r²SCAN+rVV10 predicts that Mg<sub>3</sub>Be<sub>4</sub>Te<sub>7</sub> (magnesium beryllium telluride) (space group #4) has a crystallographic density D<sub>x</sub> of 4.45 g/cm³, a formation energy ΔE<sub>cp</sub> relative to the most competing phases of 38 meV atom⁻¹ and a cohesive energy per atom of 3.42 eV/atom. r²SCAN0 gives Ba26YO26N (space group I4mm) a crystallographic density D<sub>x</sub> of 6.05 g/cm³ and a formation energy ΔE<sub>cp</sub> relative to the most competing phases of 24 meV atom⁻¹. r²SCAN+U+rVV10 predicts that Ni6NbMo2SbO17 (space group R3) has a crystallographic density D<sub>x</sub> of 5.42 g/cm³ and a formation energy ΔE<sub>cp</sub> relative to the most competing phases of 89 meV atom⁻¹. r²SCAN gives the Mg-V-Rh-Al compound Mg<sub>2</sub>VRh<sub>4</sub>Al (space group #227) a crystallographic density D<sub>x</sub> of 8.07 g/cm³, a formation energy ΔE<sub>cp</sub> relative to the most competing phases of 23 meV atom⁻¹, a cohesive energy per atom of 4.88 eV/atom and a D(E<sub>F</sub>) of 0.21 per eV per atom. GGA-PBEsol predicts that Ca<sub>5</sub>Ir<sub>2</sub>ICl (space group #140) has a crystallographic density D<sub>x</sub> of 5.20 g/cm³, a formation energy ΔE<sub>cp</sub> relative to the most competing phases of 39 meV atom⁻¹ and a D(E<sub>F</sub>) of 0.40 per eV per atom. r²SCAN+rVV10 gives 2H-vanadium diselenide a crystallographic density D<sub>x</sub> of 5.64 g/cm³, a formation energy ΔE<sub>cp</sub> relative to the most competing phases of 6 meV atom⁻¹ and a cohesive energy per atom of 4.30 eV/atom. r²SCAN gives silver bismuthate (space group #204) a crystallographic density D<sub>x</sub> of 8.58 g/cm³, a cohesive energy per atom of 3.42 eV/atom and a D(E<sub>F</sub>) of 0.391 per eV per atom. As measured, AgBiO3 (ilmenite-type, R-3) has a density of 8.18 g/cm³ (296 K, from unit cell, neutron powder diffraction). r²SCAN predicts that Ca<sub>4</sub>La<sub>6</sub>IrPd<sub>39</sub>Al<sub>10</sub> (space group #47) has a crystallographic density D<sub>x</sub> of 9.27 g/cm³, a formation energy ΔE<sub>cp</sub> relative to the most competing phases of 46 meV atom⁻¹, a cohesive energy per atom of 4.72 eV/atom and a D(E<sub>F</sub>) of 0.34 per eV per atom. r²SCAN predicts that Ca<sub>3</sub>Si<sub>2</sub>Te<sub>6</sub> (space group #163) has a crystallographic density D<sub>x</sub> of 4.13 g/cm³, a formation energy ΔE<sub>cp</sub> relative to the most competing phases of 30 meV atom⁻¹ and a cohesive energy per atom of 3.73 eV/atom. r²SCAN+U predicts that BaSrNi<sub>4</sub>V<sub>4</sub>O<sub>16</sub> (space group #120) has a crystallographic density D<sub>x</sub> of 4.87 g/cm³ and a formation energy ΔE<sub>cp</sub> relative to the most competing phases of -1 meV atom⁻¹. r²SCAN predicts that Y2BeAlBO7 (space group P21) has a crystallographic density D<sub>x</sub> of 4.44 g/cm³, a formation energy ΔE<sub>cp</sub> relative to the most competing phases of -1 meV atom⁻¹ and a cohesive energy per atom of 6.90 eV/atom. r²SCAN+rVV10 gives Ni<sub>3</sub>Te (nickel telluride) (space group #194) a crystallographic density D<sub>x</sub> of 9.90 g/cm³, a formation energy ΔE<sub>cp</sub> relative to the most competing phases of 196 meV atom⁻¹, a cohesive energy per atom of 4.22 eV/atom and a D(E<sub>F</sub>) of 0.94 per eV per atom. r²SCAN gives the Fe-Ni-Al compound Fe<sub>3</sub>Ni<sub>4</sub>Al<sub>8</sub> (space group #221) a crystallographic density D<sub>x</sub> of 5.48 g/cm³, a formation energy ΔE<sub>cp</sub> relative to the most competing phases of 25 meV atom⁻¹, a cohesive energy per atom of 4.57 eV/atom and a D(E<sub>F</sub>) of 0.32 per eV per atom. r²SCAN gives PbHf<sub>4</sub>Zr<sub>3</sub>O<sub>16</sub> (lead hafnium zirconium oxide) (space group #1) a crystallographic density D<sub>x</sub> of 8.78 g/cm³, a formation energy ΔE<sub>cp</sub> relative to the most competing phases of 31 meV atom⁻¹ and a cohesive energy per atom of 7.18 eV/atom. r²SCAN predicts that the Y-Pd-Hg compound YPd<sub>5</sub>Hg<sub>4</sub> (space group #65) has a crystallographic density D<sub>x</sub> of 12.67 g/cm³, a formation energy ΔE<sub>cp</sub> relative to the most competing phases of 62 meV atom⁻¹, a cohesive energy per atom of 3.05 eV/atom and a D(E<sub>F</sub>) of 0.36 per eV per atom. r²SCAN predicts that NaBa3CuTe4 (space group R3m) has a crystallographic density D<sub>x</sub> of 4.88 g/cm³, a formation energy ΔE<sub>cp</sub> relative to the most competing phases of 60 meV atom⁻¹ and a cohesive energy per atom of 3.80 eV/atom.